{"compound": "scandium-doped ZrO2, antipolar orthorhombic phase (Pbca), 6.25% of cation sites doped, 1.56% of oxygen sites vacant as compensation", "system": "clamped to the polar phase's (001) plane at +1% biaxial strain, in its own lowest orientation, one quasi-random Zr30Sc2O63 cell", "method": "r2SCAN+rVV10", "average effective coordination number of Sc": 6.3, "mean bond distance of Sc to its bonded neighbours [Å]": 2.151, "average effective coordination number of Zr": 6.7, "mean bond distance of Zr to its bonded neighbours [Å]": 2.151, "average effective coordination number of O": 3.4, "mean bond distance of O to its bonded neighbours [Å]": 2.149}
{"compound": "charge-compensated La/Sc co-doped polar orthorhombic Hf0.5Zr0.5O2 (Pca2_1) with La on 3.12% and Sc on 3.12% of cation sites and vacancies on 1.56% of O sites", "system": "stress-free, one quasi-random Hf15Zr15LaScO63 cell", "method": "r2SCAN+rVV10", "average effective coordination number of Sc": 6.7, "mean bond distance of Sc to its bonded neighbours [Å]": 2.170, "average effective coordination number of O": 3.4, "mean bond distance of O to its bonded neighbours [Å]": 2.138}
{"compound": "non-polar orthorhombic (Pbcn) HfO2 with Sc on 6.25% of the cation sites, compensating vacancies on 1.56% of the O sites and uncompensated vacancies on 1.56% of the O sites", "system": "stress-free, one quasi-random Hf30Sc2O62 cell", "method": "r2SCAN+rVV10", "average effective coordination number of Sc": 5.4, "mean bond distance of Sc to its bonded neighbours [Å]": 2.080, "average effective coordination number of Hf": 5.7, "mean bond distance of Hf to its bonded neighbours [Å]": 2.077, "average effective coordination number of O": 2.9, "mean bond distance of O to its bonded neighbours [Å]": 2.078}
{"compound": "scandium-doped Hf0.5Zr0.5O2, monoclinic P21/c polymorph, 6.25% cation-site substitution, 1.56% of O sites vacant as compensation", "system": "clamped to the polar phase's (111) plane at +2% biaxial strain, in its own lowest orientation, one quasi-random Hf15Zr15Sc2O63 cell", "method": "r2SCAN+rVV10", "average effective coordination number of Sc": 6.1, "mean bond distance of Sc to its bonded neighbours [Å]": 2.126, "average effective coordination number of Hf": 6.7, "mean bond distance of Hf to its bonded neighbours [Å]": 2.123, "average effective coordination number of Zr": 6.6, "mean bond distance of Zr to its bonded neighbours [Å]": 2.134}
{"compound": "antipolar orthorhombic (Pbca) Hf0.5Zr0.5O2 with Sc on 6.25% of cation sites, compensating vacancies on 1.56% and uncompensated vacancies on 1.56% of O sites", "system": "stress-free, one quasi-random Hf15Zr15Sc2O62 cell", "method": "r2SCAN+rVV10", "average effective coordination number of Sc": 5.9, "mean bond distance of Sc to its bonded neighbours [Å]": 2.129, "average effective coordination number of Hf": 6.7, "mean bond distance of Hf to its bonded neighbours [Å]": 2.130, "average effective coordination number of Zr": 6.6, "mean bond distance of Zr to its bonded neighbours [Å]": 2.144}
{"compound": "baddeleyite-type (P21/c) Hf0.5Zr0.5O2 with Sc substituting 6.25% of the cations, dopant-compensating vacancies on 1.56% of the O sites and additional uncompensated vacancies on 3.12% of the O sites", "system": "stress-free, one quasi-random Hf15Zr15Sc2O61 cell", "method": "r2SCAN+rVV10", "average effective coordination number of Sc": 5.7, "mean bond distance of Sc to its bonded neighbours [Å]": 2.113, "average effective coordination number of Hf": 6.3, "mean bond distance of Hf to its bonded neighbours [Å]": 2.119, "average effective coordination number of Zr": 6.5, "mean bond distance of Zr to its bonded neighbours [Å]": 2.136}
{"compound": "monoclinic (P21/c) ZrO2 with Sc on 12.5% of the cation sites and Ta on 12.5% of the cation sites", "system": "stress-free, one quasi-random Zr24Sc4Ta4O64 cell", "method": "r2SCAN+rVV10", "average effective coordination number of Sc": 6.4, "mean bond distance of Sc to its bonded neighbours [Å]": 2.144, "average effective coordination number of Zr": 6.7, "mean bond distance of Zr to its bonded neighbours [Å]": 2.137, "average effective coordination number of Ta": 6.6, "mean bond distance of Ta to its bonded neighbours [Å]": 2.042}
{"compound": "rutile cell of 8 TiO2 formula units with 2 Ti replaced with Sc and 1 O atom removed", "system": "lowest arrangement found, (001) film at 0% biaxial strain, space group Imm2", "method": "r2SCAN+rVV10", "remark": "not checked against measurements", "effective CN of Sc atoms": 6, "maximum displacement of scandium atoms from their ideal sites [Å]": 0.10, "maximum displacement of oxygen atoms from their ideal sites [Å]": 0.16}